With transition-state theory on r2SCAN+rVV10, we obtain for a single Cu adatom on Re(0001) (remark: this method missed its lab check on barriers) a surface-diffusion hop rate per path, lowest-barrier direction, 25 °C of 1.3e+09 s⁻¹, a surface-diffusion hop rate per path, lowest-barrier direction, 100 °C of 5.7e+09 s⁻¹, a surface-diffusion hop rate per path, lowest-barrier direction, 250 °C of 3.2e+10 s⁻¹ and a surface-diffusion hop rate per path, lowest-barrier direction, 400 °C of 8.4e+10 s⁻¹. With r2SCAN on HSE06 geometries, we obtain for a nearest-neighbor Si_Hf–V_O pair in HfZrO4 (Pc) (polar orthorhombic phase, Hf and Zr in alternate (001) planes, charge +1, spin 1/2, on the O site with 2 Hf and 2 Zr at a mean 2.19 Å, about C1 symmetry, nucleus: O with 2 Zr at 2.03 to 2.18 Å and 1 Hf at 2.09 Å, 3.5 Å from the atom with the most spin) (remark: this charge is never the stable one) a ¹⁷O quadrupole coupling constant of 1.70 MHz and a net spin within the atom's Voronoi cell of 0.030 electrons. With r2SCAN ΔSCF on r2SCAN+rVV10 geometries, we obtain for an N atom (bonded to 2 C and Hf; one of 2 alike) of intact adsorbed Hf(NMe2)4 on clean (001) face of HfO2 in the monoclinic phase (θ = 0.95 nm⁻²) (remark: not checked against measurements; the surface is metastable, as it has a lower form; partly dissociated, with a bond stretched by over 18%; includes a rearrangement of the slab) a N 1s core-electron binding energy shift (ΔCEBE) relative to N coordinated by 2 C and one Hf in the free TDMAH molecule of -0.21 eV, an initial-state contribution to ΔCEBE(N 1s) w.r.t. N bonded to 2 C and Hf in an isolated Hf(NMe2)4 molecule of 0.79 eV and a N 1s final-state shift referenced to N bonded to 2 C and Hf in gaseous TDMAHf of -1.00 eV. With r2SCAN with semicore states, we obtain for an O atom (bonded to 4 In at 2.12 to 2.49 Å) in amorphous 10:1:1 indium-gallium-zinc oxide (non-defective cell, melt-quench realization 6) (remark: such values missed their lab check; a learned potential made the glass) a ¹⁷O C_Q of -3.28 MHz. With r2SCAN ΔSCF on r2SCAN+rVV10 geometries, we obtain for a surface Cu atom (bonded to 2 O, and to Si of the adsorbate; 0.3 Å below the adsorbate-free surface's top heavy atom) beside reacted Si2H6 (split into SiH3 (on Cu and O) and SiH3 (on Cu)) on bare Cu2O(111) (coverage 0.81 per nm²) (remark: its lab check passed, but had no case like this; another termination may be more stable; the surface is metastable, as it has a lower form; includes a rearrangement of the slab; its calibration, in a metal, may not carry over; other products may be lower; less sure for a transition metal in a compound) an EB(Cu 2p3/2) (adsorbate-free surface E_vac = 0, calibrated to one experimental line) of 937.76 eV. With DFT (r2SCAN), we obtain for chlorine trapped by the titanium vacancy in Ti2AlC (P6_3/mmc) (Cl adjacent to 3 Ti, after one Al hops from its regular site into the Ti vacancy) (remark: not checked against measurements; the lone vacancy reconstructs, with one Al atom moved from its own site to a site of Ti) a ZPE-uncorrected E_bind(Cl_i–vacancy) with attraction taken as positive of 3.65 eV and a vacancy trapping energy of interstitial chlorine with zero-point correction (positive when trapping is favorable) of 3.67 eV. Calculations on a kink in a close-packed, triangular-microfaceted step of type B bounding the (111) terrace of Co (Fm-3m) (non-reconstructed (13 15 7) vicinal model, 8.6 Å between kinks, 7.1 Å terraces) with DFT (PBEsol) (remark: the same calculation in r2SCAN+rVV10 missed its lab check) yield a kink energy of 257 meV, an average distance between independent, thermally generated kinks as estimated at 25 °C of 2700 nm, an average distance between independent, thermally generated kinks as estimated at 200 °C of 67 nm and an average distance between independent, thermally generated kinks as estimated at 400 °C of 10 nm. With PBEsol ΔSCF on r2SCAN+rVV10 geometries, we obtain for a surface Zr atom (bonded to 6 O, and to N of the adsorbate; 1.6 Å below the adsorbate-free surface's top heavy atom) beside intact adsorbed 1,2,4-triazole on hydroxylated monoclinic ZrO2 (-111) facet with 4.5 μ-OH groups per nm² (θ = 0.75 nm⁻²) (remark: its lab check passed, but had no case like this; less sure for a transition metal in a compound) a zirconium 3d5/2 core-electron binding energy shift (ΔCEBE) from the same level in the substrate of -0.21 eV. With hybrid DFT (HSE06), we obtain for Cl on O's site in cubic Y2O3 (Ia-3) (net spin 0 μB at charge +1 and 1 μB at charge 0) (remark: the host also self-traps holes; such values missed their lab check) a spectral width of the emission at T = 0 K (h⁺ capture, initial q = 0) of 0.55 eV. With rev-vdW-DF2, we obtain for the band of the Mo-O stretch of OH bonded to two La and Mo (one mode per cell) at the reacting site after the step O-H* + MoO2Cl2 → O-MoO2Cl* + HCl on hydroxylated hexagonal La2O3(0001), with 10.0 OH per nm² (1.2 nm² cell) (remark: such values missed their lab check in r2SCAN+rVV10; one of several forms of this termination; the product may have lower forms) a harmonic normal-mode frequency of 493 cm^-1. With optB88-vdW on rev-vdW-DF2 geometries, we obtain for an ordered monolayer of the phosphonic acid C11H23O3P (R-PO(OH)2 → RPO3H* + ½ H2, R = undec-10-enyl) on clean Ni(111) (areal density 3.85 nm⁻², 1-molecule supercell) (remark: not checked against measurements; uncertain by about 0.2 μB) an adsorption-induced change in the spin magnetic moment of the ferromagnetic slab of 0.2 μB per molecule. With PW6B95-D3(BJ)//ωB97X-D3(BJ), we obtain for the product complex of the gas-phase ligand exchange Mo(N(CH3)2)4 + AlH3 → MoH(N(CH3)2)3 + AlH2(N(CH3)2) (singlet state) (remark: not checked against measurements) a relative enthalpy ΔH at 298 K (isolated reactants taken as zero) of -146.1 kJ mol⁻¹.